Simulation summary

formula & case & theory & remark & mean energy of the lowest majority-spin Nb d level in the conduction band (above the valence band edge) [eV] & bottom of the lowest majority-spin Nb d level in the conduction band (above the valence band edge) [eV] & top of the lowest majority-spin Nb d level in the conduction band (above the valence band edge) [eV] & filling of the lowest majority-spin Nb d level in the conduction band [%] & share on Nb of the lowest majority-spin Nb d level in the conduction band [%] \\
\hline
monoclinic β-Ga$_{2}$O$_{3}$ (C2/m) with 2.5% of the Ga atoms replaced by Nb (9.5×10²⁰ cm⁻³) & periodic neutral impurity centers of C$_{1h}$ symmetry, 6 O in the first coordination shell, pristine r2SCAN lattice vectors, non-SOC calculation & r2SCAN & not checked against measurements; dopant states pin the Fermi level, so the carrier count is an estimate & 3.82 & 3.81 & 3.82 & 23 & 76 \\
β-Ga2O3 (C2/m) with Nb on 8.33% of the Ga sites (3.2×10²¹ cm⁻³) & periodic array of neutral dopants, site beside 6 O, at the undoped r2SCAN lattice, site symmetry m, no spin-orbit coupling & LAK on r²SCAN geometries & not checked against measurements; dopant states pin the Fermi level, so the carrier count is an estimate & 4.02 & 3.93 & 4.08 & 90 & 80 \\
SnO$_{2}$ (space group P42/mnm) with 3.12% of the Sn atoms replaced by Nb (8.6×10²⁰ cm⁻³) & periodic dopants in the neutral charge state, lattice vectors of the r2SCAN-relaxed undoped host, spin-orbit effects omitted & r2SCAN & not checked against measurements; its carriers are neither clearly free nor bound & 2.57 & 2.49 & 2.61 & 57 & 65 \\
β-Ga2O3 (C2/m) with Nb on 4.17% of the Ga sites (1.6×10²¹ cm⁻³) & periodic array of neutral dopants, site beside 6 O, at the undoped r2SCAN lattice, site symmetry m, no spin-orbit coupling & LAK on r²SCAN geometries & not checked against measurements; dopant states pin the Fermi level, so the carrier count is an estimate & 4.00 & 3.95 & 4.05 & 78 & 79 \\